Simulation summary

formula & case & method & remark & principal ²⁷Al hyperfine value (smallest in size) [MHz] & principal ²⁷Al hyperfine value (middle in size) [MHz] & principal ²⁷Al hyperfine value (largest in size) [MHz] \\
\hline
theta-Al$_{2}$O$_{3}$ & hafnium dopant on an aluminum site neighboring a hafnium dopant on an aluminum site, charge +1, spin 1/2, on the Al site with 6 O at a mean 1.93 Å and the Al site with 6 O at a mean 1.93 Å, about Cs symmetry, nucleus: Al with 6 O at 1.84 to 2.01 Å, 3.01 Å from the atom with the most spin, mean of 2 alike & DFT-HSE06 & the isotropic part lacks core polarization & 12.1 & 12.2 & 13.8 \\